First-principles data

According to r2SCAN, the (130) facet of Sc3AuN (space group Imma, no. 74) has a work function Φ of 3.04 eV. At the r2SCAN level, Gd3InO6 (space group Ia-3, no. 206) shows a mean specific surface energy of the Wulff polyhedron of 0.92 J/m2, a flatness of the equilibrium crystal shape of 1, a degree of elongation of the equilibrium particle shape of 1 and an E_f of a 5 nm nanoparticle of -3.090 eV per atom. At the r2SCAN level, SrGeTeO6 (space group P312) shows a crystallographic density Dx of 5.25 g/cm³ and an E_coh per atom of 4.74 eV per atom. At the r2SCAN+rVV10 level, CdZn4S5 (space group P3m1, no. 156) shows a magnetic moment of 0.00 μB/atom. At the r2SCAN+D4 level, La4P2I3 (space group P-3m1, no. 164) shows a formation enthalpy of -1.77 eV per atom. According to PBEsol, CaPt2Zn4 (space group P4_2/mnm, no. 136) has a modulus of elasticity in shear of 28 GPa and an elastic modulus of 78 GPa. According to r2SCAN, VOs (space group Pm-3m, no. 221) has a magnetic moment of 0.37 μB/atom. According to r2SCAN, the (001) surface of Mg4ScAl3Cr4S16 (space group P2/m) has a γ_surf of 0.69 J/m2. According to r2SCAN+U, SrFe2(PO4)2 (space group P21/c) has a largest atom-resolved magnetic moment of 3.43 Bohr magnetons, a μ0M of 0.00 T and an energy change from FM to the most stable non-FM ordering of -3 meV per magnetic atom. According to r2SCAN, the (311) facet of Fe3Co (space group P4/mmm, no. 123) has a γ_surf of 2.81 J/m2. At the r2SCAN level, Gd2Sn (space group P63/mmc) shows a minimum anti-site pair energy of 3.43 eV. According to r2SCAN, MgCdZn2Te4 (space group I-4, no. 82) has a crystallographic density Dx of 5.12 g/cm³, an energy above the lowest-energy combination of other phases of 9 meV atom⁻¹ and an E_coh per atom of 2.53 eV per atom. At the r2SCAN+rVV10 level, Pd(IO3)2 (space group Pbca) shows a formation enthalpy of -0.35 eV per atom. At the r2SCAN with independent particles and HSE06's gap level, MgGa2GeN4 (space group I-42m, no. 121) (gap: HSE06, wavelength: 589, thickness: 500) shows a polarization anisotropy of the absorption onset of 0.06 eV, an α at λ = 589 nm of 0.00 per μm, a theoretical maximum solar cell efficiency for a film 500 nm thick of 1.5 %, an IPA optical dielectric constant of 4.76 and a V-number of 23.8. At the RPBE level, the (001) facet of ScSbTe3 (space group Pnma, no. 62) shows an adsorption energy of atomic hydrogen at the GGA-RPBE level of 1.33 eV. According to an optimally tuned hybrid (PBE-based, with a spin-orbit correction), beta-gallium(III) oxide has a calculated direct–fundamental bandgap difference (optimally tuned hybrid functional) of 0.00 eV. At the r2SCAN+U level, Zn16W7MoO32 (space group C2, no. 5) shows a crystallographic density Dx of 6.53 g/cm³. According to r2SCAN+rVV10, PbS3 (space group P21/m) has a modulus of elasticity in shear of 12 GPa and an elastic modulus of 29 GPa. At the r2SCAN+rVV10 level, BiSb3Te6 (space group Cm, no. 8) shows a magnetic moment of 0.00 μB/atom. At the r2SCAN level, RbMgBO3 (space group P2_13, no. 198) shows a modulus of elasticity in shear of 27 GPa and an elastic modulus of 71 GPa. According to r2SCAN, CuTa3O8 (space group P2_1/c, no. 14) has an atomic volume of 11.6 Å³ per atom. At the r2SCAN level, the (11-20) facet of Chevrel phase LiMo6S8 shows a γ_surf of 0.53 J/m2. At the r2SCAN level, Ca2Fe2Ni15 (space group R-3m, no. 166) shows a crystallographic density Dx of 7.50 g/cm³, an energy above the lowest-energy combination of other phases of 38 meV atom⁻¹, an E_coh per atom of 4.45 eV per atom and a DOS at the Fermi level of 0.86 per eV per atom. At the HSE06 level, Ca7CdHf12O32 (space group Cm, no. 8) shows a calculated Eg (with SOC) of 5.81 eV. At the HSE06 level, Ga8GeO14 (space group Pmc2_1, no. 26) shows a calculated minimum direct band gap of 3.39 eV. At the HSE06 level, mullite-type Bi2Al4O9 shows a smallest vertical energy difference, up to 5 eV, between the electron band and the next band near the conduction band edge in HSE06 of 0.57 eV. At the r2SCAN+rVV10 level, Ba5YO6 (space group C2/m, no. 12) shows a modulus of elasticity in shear of 43 GPa and an elastic modulus of 111 GPa. At the r2SCAN+U, without spin-orbit coupling, at 300 K level, Sr16Co7InNb8O48 (space group Fm-3m, no. 225) shows a DOS effective mass of electrons mde of 2.81 m_0 and a hole density-of-states effective mass of 13.56 m_0. At the r2SCAN+rVV10 level, ZnBe3Te4 (space group I-42m, no. 121) shows a modulus of elasticity in shear of 37 GPa and an elastic modulus of 92 GPa. At the r2SCAN+rVV10 level, Sr2Te5 (space group Cmcm, no. 63) shows a formation enthalpy of -1.01 eV per atom. According to r2SCAN, Ba3Ti2O7 (space group I4/mmm) (no spin) has an atomic volume of 14.3 Å³ per atom. According to r2SCAN, the (011) facet of Ca3Ni2Ga9 (space group Immm, no. 71) (non-spin-polarized) has a γ_surf of 1.00 J/m2.